Simulation summary

1. CrRh6Pt (P4/mmm): r2SCAN meta-GGA nearest neighbours (Cr–Rh) 2.66 Å, nearest neighbours (Rh–Rh) 2.66 Å, nearest neighbours (Rh–Pt) 2.69 Å
2. ordered Cs0.5Na0.5H (P4/nmm): r2SCAN meta-GGA nearest neighbours (Na–H) 2.25 Å, nearest neighbours (Cs–H) 3.11 Å
3. C10H16N4O9Pb (P-1): r2SCAN+rVV10 nearest neighbours (H–O) 0.97 Å, nearest neighbours (H–C) 1.08 Å, nearest neighbours (C–O) 1.25 Å, nearest neighbours (N–C) 1.33 Å, nearest neighbours (N–N) 1.33 Å, nearest neighbours (C–C) 1.38 Å
4. USrTlCl6 (P-31c): r2SCAN+U nearest neighbours (U–Cl) 2.78 Å, nearest neighbours (Sr–Cl) 2.90 Å, nearest neighbours (Tl–Cl) 3.24 Å
5. Ru4HfSc3 (R-3m): r2SCAN meta-GGA nearest neighbours (Hf–Ru) 2.74 Å, nearest neighbours (Sc–Ru) 2.75 Å
6. Tl4OBr2 (P21/m): r2SCAN+rVV10 nearest neighbours (Tl–O) 2.27 Å, nearest neighbours (Tl–Br) 3.25 Å
7. Mg3AmP3 (P63/mmc): r2SCAN meta-GGA nearest neighbours (Mg–P) 2.43 Å, nearest neighbours (Am–P) 2.92 Å
8. PrCoIn5 (P4/mmm): r2SCAN meta-GGA nearest neighbours (Co–In) 2.70 Å, nearest neighbours (Pr–In) 3.25 Å
9. Ag2La6CN (P21/c): r2SCAN meta-GGA nearest neighbours (La–N) 2.58 Å, nearest neighbours (La–C) 2.60 Å, nearest neighbours (La–Ag) 3.09 Å
10. Cr2USe6 (C2/m): r2SCAN+rVV10 nearest neighbours (Cr–Se) 2.46 Å, nearest neighbours (U–Se) 2.68 Å
11. TbLiP4O12 (C2/c): r2SCAN meta-GGA nearest neighbours (P–O) 1.49 Å, nearest neighbours (Li–O) 1.96 Å, nearest neighbours (Tb–O) 2.30 Å
12. Ru3Rb8O8 (C2/m): r2SCAN+rVV10 nearest neighbours (Ru–O) 1.77 Å, nearest neighbours (Rb–O) 2.83 Å